Computed values

With GGA-PBEsol, we obtain for the (112̄0) surface plane of Co₄PtNi₃ (space group No. 160) (5.1 Å film) a surface energy of 2.53 J/m2.

With r²SCAN, we obtain for the (100) surface of SrCa2Ga2 (space group I4/mmm) (7.3 Å film) a surface energy of 0.59 J/m2.

Calculations on the (010) surface plane of Y₅TeSe₅ (space group No. 12) (8.6 Å film) with TM (remark: doubtful: it includes the strain energy of another functional's geometry) yield a surface energy of 0.53 J/m2.

Calculations on the (100) surface plane of Sc₂NiIn₂Sn₄ (space group No. 65) (8.5 Å film) with PET-OMat-S (machine-learned potential) yield a surface energy of 0.81 J/m2.

With vdW-DF3-opt1, we obtain for the (100) surface plane of CoPS (space group No. 14) (10.7 Å film) (remark: doubtful: it includes the strain energy of another functional's geometry) a surface energy of 0.99 J/m2.

Calculations on the (112̄0) surface plane of PdAg₅Sn₂ (space group No. 156) (4.6 Å film) with HSE (remark: doubtful: it includes the strain energy of another functional's geometry) yield a surface energy of 0.65 J/m2.

Calculations on the (100) surface of BaMg2Ga6 (space group Immm) (8.6 Å film) with r2SCAN+SOC (remark: doubtful: it includes the strain energy of another functional's geometry) yield a surface energy of 0.81 J/m2.

With GGA-PBEsol, we obtain for the (101̄0) surface plane of Y₃IrAu₂In₃ (space group No. 189) (19.8 Å film) a surface energy of 1.40 J/m2.